Simulation summary

MgMoN2 [P63/mmc, #194] was studied in optB88-vdW, where its CBM effective mass equals 0.61 m0.
PoSbBr [P3m1, #156] was studied in r2SCAN+rVV10, where its direction-averaged hole mass mh (harmonic mean) equals 0.193 m0.
Within r²SCAN, Ni9AlSn2 [I4/mmm, #139] (I4/mmm order with 56% unlike pairs) is found to have a ΔHf of -0.2 eV per atom.
Within rev-vdW-DF2, SnO [Pca21] is found to have a K0 of 16 GPa. Experimentally, SnO (P4/nmm) has a bulk modulus of 35 GPa.
ZrTl2Ga [I4/mmm, #139] was studied in HISS+SOC, where its volume equals 21 Å³ per atom.
COSe [R3m, #160] was studied in LDA, where its volume equals 20 Å³ per atom.
Within HSE06, Cu2Ga4S6IBr [P1, #1] (at 1.5 GPa) is found to have a theoretical VBM–CBM gap of 2.3 eV.
gillespite-type SrCrSi4O10 was studied in r²SCAN, where its elastic stiffness constant C44 equals 23.16 GPa, its largest local spin magnetic moment μ_spin equals 3.182 μB, its Poisson's ratio (Voigt–Reuss–Hill average) equals 0.329, its longitudinal wave speed cL in a polycrystal equals 6.921 km s⁻¹, its isotropic aggregate VS equals 3.494 km s⁻¹ and its Debye temperature from elastic constants equals 488.8 K.
Ti4GeN2 [Cmcm, #63] (+3% uniaxial strain along [100]) was studied in PBEsol, where its volume equals 12 Å³ per atom.
Within r2SCAN-L, Ta2WFe [P4/mmm, #123] (spins alternating (110) planes) is found to have a DOS within ~0.4 eV of EF of 0.752 states/eV per atom and a largest local spin magnetic moment μ_spin of 0.771 μB.
Within PBEsol, AlGa4NP4 [R3m, #160] (-1.5% biaxial strain in the (0001) plane) (remark: doubtful: the gap is so narrow that the bands may be crossed or inverted) is found to have a theoretical VBM–CBM gap of 0.1 eV.
Within r²SCAN, ScInPbBr6 [P312, #149] is found to have a direction-averaged hole mass mh (harmonic mean) of 1.554 m0, a polycrystalline shear modulus in the Voigt-Reuss-Hill approximation of 4.52 GPa, an E_Hill of 12.38 GPa, an elastic stiffness constant C11 of 29.14 GPa and an elastic stiffness constant C12 of 21.01 GPa.
Within r²SCAN, MgZn3Se2Te2 [Cmm2, #35] is found to have a theoretical min. direct gap of 1.621 eV.
Within WC, Al2NP [R3m, #160] (at 4 GPa) is found to have a volume of 15 Å³ per atom.
Rh8Li3ZnGe4 [I4/mmm, #139] was studied in HSE06, where its volume equals 13 Å³ per atom.
Within r²SCAN, TaRh [Pmma, #51] is found to have a volume of 16 Å³ per atom.